Simulation summary

Formula  Symmetry  Case  Theory  Mean ratio of phonon linewidth to phonon frequency at 300 K from the Boltzmann equation with MLIP force constants [%]
orthorhombic Cs2WO2Cl2F2  Imm2  temperature: 300  Boltzmann equation in PET-MAD, on a structure that the potential relaxed and DFT didn't  32.60
monoclinic PbLa2GeW2O12  C2/c  temperature: 300  Boltzmann equation in PET-MAD, on a structure that the potential relaxed and DFT didn't  8.88